Calculated properties

With r2SCAN+SOC, we obtain for neutral antisite aluminum on the lanthanum sublattice in tetragonal La2Rh4AlGe3 in P-4m2 (40-atom cell, from the pure elements) (remark: doubtful: it includes the strain energy of another functional's geometry) an energy of formation of 3.09 eV.